tetragonal PbO was studied in r²SCAN+rVV10, where its ρ equals 9.34 g/cc, its formation energy ΔEcp relative to the most competing phases equals -197 meV atom⁻¹ and its cohesive energy Ec equals 4.25 eV atom⁻¹. Measurements on PbO (P4/nmm) find a density of 9.334 g/cm³ (litharge, 300 K, X-ray cell volume) and a cohesive energy of 3.4214 eV per atom (red, 0 K).
Mg3CdS4 [Pmn21] was studied in DFT (r2SCAN), where its ρ equals 2.79 g/cc, its formation energy ΔEcp relative to the most competing phases equals 17 meV atom⁻¹ and its cohesive energy Ec equals 3.70 eV atom⁻¹.
Er5As4Se [No. 71] was studied in DFT (r2SCAN), where its ρ equals 8.57 g/cc, its formation energy ΔEcp relative to the most competing phases equals 3 meV atom⁻¹ and its total density of states (TDOS) at EF equals 0.17 per eV per atom.
Ca2Al3 [No. 166] was studied in DFT (r2SCAN), where its ρ equals 2.27 g/cc, its formation energy ΔEcp relative to the most competing phases equals 1 meV atom⁻¹, its cohesive energy Ec equals 3.33 eV atom⁻¹ and its total density of states (TDOS) at EF equals 0.44 per eV per atom.